Calculated properties

ωB97X-D3(BJ) gives the gas-phase adduct of In(CH3)2(NH2) with NH3 preceding protonolysis to In(CH3)(NH2)2 and CH4 (multiplicity: singlet) a relative entropy at 298 K and 1 bar (vs. separated reactants) of -144.9 J/(mol K) and a Hirshfeld charge of the first reactant fragment of -0.19 e.